Simulation summary

[transition-state theory on optB88-vdW//r²SCAN+rVV10] aminated (001) surface of monoclinic HfO2 with bridging NH2 and OH densities of 3.8 and 3.8 nm⁻², respectively, reaction aniline → NHPh* + H* (by N-H scission), 1.06 nm² periodic slab, gas held at 10 Pa (remark: r2SCAN+rVV10 missed its lab check on sticking probabilities; the slab has a lower form; with estimated vibrations): lg(k/s⁻¹) for the reaction starting from the adsorbed state, 250 °C = 6.1
[transition-state theory on ωB97M-V//r²SCAN+rVV10] amorphous MoO3 with 4.1 OH per nm² (a model of molybdenum's native oxide), reaction Hf(NO3)4 → Hf(NO3)3* + NO3*, 1.46 nm² cell, gas at 10 Pa (remark: r2SCAN+rVV10 missed its lab check on sticking probabilities; a higher saddle may lie on the way; an unconfirmed saddle; an upper limit; one patch of a glass that a learned potential made; with estimated vibrations): lg(k/s⁻¹) for the reaction starting from the adsorbed state, 250 °C = 0.6